PBE gives a (111)-oriented slab of LaIn₃ (around 8 Å in thickness) a WF of 3.47 eV. PBE predicts that the (100) surface of In2Ga3As5 (space group I-4m2) (6.2 Å film) has an electron affinity of 4.60 eV. rev-vdW-DF2 gives a nanosheet of alpha-GeSe (space group Pnma) (thickness of 3 layers) a cleavage energy of 0.51 J/m^2. r2SCAN predicts that the (100) surface of o-HfO₂ (space group Pca2₁) (5.2-Å-thick slab) has a VBM depth below vacuum of 7.73 eV. PBEsol gives MgInAlO₄ (space group R3m) a calculated width of the largest electronic gap close to EF of 2.577 eV and a calculated electronic gap between occupied and empty levels of 2.577 eV. HSE06 predicts that a substitutional lead impurity at the indium site (Pb(In)) in Y₃In₂N₅ (space group R3̄m) (1 out of 6) has a calculated width of the largest electronic gap close to EF of 0.764 eV, a calculated electronic gap between occupied and empty levels of 0.705 eV, a total spin magnetic moment of the cell of 0.997 μ_B and a largest atomic spin magnetic moment of 0.160 μ_B. optB88-vdW predicts that the (110) surface of Ca3BN3 (space group P4/mmm) (5.1 Å film) has a VBM depth below vacuum of 2.76 eV. PBE+D3(BJ) predicts that SrCa₂F₆ (space group I4/mmm) (remark: doubtful) has a harmonic mean of the directional hole effective masses of 2.091 m0. r2SCAN+rVV10 predicts that NiAgCu₂ (space group I4̄m2) has a DOS near EF (about ±0.2 eV) of 0.450 states/eV per atom and an average Fermi velocity of 6.011 10⁵ m/s. RPBE gives the (010) surface of VPtNi (space group Imm2) (7.3-Å-thick slab) a WF of 4.08 eV. PBEsol predicts that the (100) surface of GaAl (space group Cmmm) (18.2-Å-thick slab) has a ⟨dNN⟩ of 2.850 Å, a distance between the top and bottom atomic planes of the slab of 16.30 Å and a min. internuclear distance of 2.835 Å. PBE+D3(BJ) gives CdHgSTe (space group Pmm2) (remark: doubtful: it includes the strain energy of another functional's geometry) a heat of formation of -0.30 eV/atom. WC gives ZrGa₃ (space group I4/mmm) a DOS near EF (about ±0.2 eV) of 0.292 states/eV per atom and an average Fermi velocity of 7.179 10⁵ m/s. r2SCAN predicts that the (112̄0) surface of Ge₃SSeTe (space group P3m1) (7.9-Å-thick slab) (remark: doubtful: it includes the strain energy of another functional's geometry) has a surface energy σ of 0.10 J/m^2. rev-vdW-DF2 gives a substitutional yttrium impurity at the scandium site (Y(Sc)) in LiSc₂Ga₂ (space group P4/mbm) (1 out of 12) a DOS near EF (about ±0.4 eV) of 0.757 states/eV per atom. r2SCAN gives a (110) film of EuO (about 9 Å thick, with Y for the outermost Eu) a largest atomic spin magnetic moment of 6.714 μ_B. SevenNet-0 (machine-learned potential) gives a substitutional titanium impurity at the niobium site (Ti(Nb)) in WC-type NbN (1 out of 18) a substitutional energy of -1.19 eV. PBEsol predicts that a substitutional zinc impurity at the indium site (Zn(In)) in a sheet of InGaSe₂ (1 out of 8) has a substitutional energy of 0.71 eV. PBEsol gives the (110) surface of CoAgAl₂ (space group P4/mmm) (4.0-Å-thick slab) a WF of 4.58 eV. RPBE predicts that the (100) surface of C49 TiSi2 (space group Cmcm) (7.1 Å film) has a WF of 4.17 eV. When TiSi2 (Fddd) is measured, the work function is 3.95 eV. PBE gives Si₂GeN₄ (space group P2₁/m) a unit-cell parameter a of 7.788 Å, a b of 2.983 Å and a length of lattice vector c of 7.819 Å. r2SCAN gives body-centered cubic W a DOS near EF (about ±0.4 eV) of 0.427 states/eV per atom, a G_VRH of 160.0 GPa, a VRH Young's modulus of 411.5 GPa, a stiffness matrix element C11 of 551.7 GPa, a stiffness matrix element C12 of 204.3 GPa and a stiffness matrix element C44 of 151.5 GPa. Experimentally, it has a shear modulus of 160.6 GPa (293 K), a Young's modulus of 411 GPa (fiber), a C11 of 502 GPa (single crystal, 298 K), a C12 of 205 GPa (bcc) and a C44 of 151.4 GPa (bcc, single crystal, 298 K). PBE predicts that In2GaAlN4 (space group P3m1) has a unit-cell parameter a of 3.364 Å, a length of lattice vector c of 11.05 Å, a density ρ of 5.865 g cm⁻³, a ⟨dNN⟩ of 1.992 Å and a min. internuclear distance of 1.879 Å. PW91 gives InGaAl₂P₃As (space group Cm) a volume of 23.2 Å³ per atom. PBE0@PBE gives the (110) surface of antifluorite K₂PtCl₆ (space group Fm3̄m) (3.4-Å-thick slab) a calculated Eg (direct) of 4.488 eV. MACE-MPA-0 (machine-learned potential) predicts that Y₃LuO₃S₃ (space group Pm) has a transverse sound velocity vt of the polycrystalline aggregate of 2.174 km s⁻¹ and a Debye temperature from elastic constants of 269.6 K. LDA gives a substitutional bromine impurity at the sulfur site (Br(S)) (site 2 of 3) in Ga₈Se₅S₃ (space group P1) (1 out of 6) (remark: doubtful: the moment doesn't fit the electron count, so bands are partly filled on this k-mesh) a total spin magnetic moment of the cell of 0.547 μ_B and a largest atomic spin magnetic moment of 0.038 μ_B. PBE gives a neutral aluminum vacancy (V(Al)) in wurtzite AlP (48 atoms per supercell) a largest atomic spin magnetic moment of 0.583 μ_B. optB88-vdW gives ZnCdTe2 (space group I-42d) a calculated width of the largest electronic gap close to EF of 0.964 eV and a calculated electronic gap between occupied and empty levels of 0.964 eV. WC predicts that CoNiCu (space group P3m1) has a DOS near EF (about ±0.4 eV) of 1.043 states/eV per atom, a spin polarization near the Fermi level of -63.08 % and a largest atomic spin magnetic moment of 1.596 μ_B. PBEsol gives a substitutional zirconium impurity at the calcium site (Zr(Ca)) (next to 2 Ca and 10 Sr) in Sr₅Ca₃ (space group I4/mmm) (1 out of 12) a DOS near EF (about ±0.4 eV) of 1.240 states/eV per atom. B3LYP predicts that Mg3ZnO4 (space group Cmmm) has a calculated width of the largest electronic gap close to EF of 5.732 eV and a calculated electronic gap between occupied and empty levels of 5.732 eV.